Simulation summary

crystal & symmetry & case & method & electron effective mass m* [m₀] \\
\hline
orthorhombic BaSrZrTiO$_6$ & Pmm2, no. 25 & superlattice period 2 + 2 & DFT (PBEsol) & 1.86 \\